Simulation summary

compound	system	method	remark	log₁₀[r(1 Torr, 25 °C)/s⁻¹] for reaction from the gas phase (r per free site)	log₁₀[r(1 Torr, 250 °C)/s⁻¹] for reaction from the gas phase (r per free site)	log₁₀[r(1 Torr, 600 °C)/s⁻¹] for reaction from the gas phase (r per free site)	base-10 logarithm of the first-order rate constant in s⁻¹ for reaction of the adsorbed reactant at 25 °C	base-10 logarithm of the first-order rate constant in s⁻¹ for reaction of the adsorbed reactant at 250 °C	base-10 logarithm of the first-order rate constant in s⁻¹ for reaction of the adsorbed reactant at 600 °C
amorphous SiO2 with 4.1 F per nm²	etch step (*O)2SiF2 + HCl(g) → (*O)SiClF2 + *OH (HCl breaking the Si-O back bond; once the site has reacted with 1 HF), at the Si that starts bonded to F at 1.56, F at 1.57, O at 1.60 and O at 1.60 Å, whose 1.60 Å bond breaks, 1.45 nm² cell	transition-state theory on HSE06-D3(BJ)//r2SCAN+rVV10	r2SCAN+rVV10 missed its lab check on barriers; one patch of a glass that a learned potential made; one site of one small amorphous model; the surface is metastable, as it has a lower form	-17.1	-8.9	-4.4	-12.0	-2.3	2.9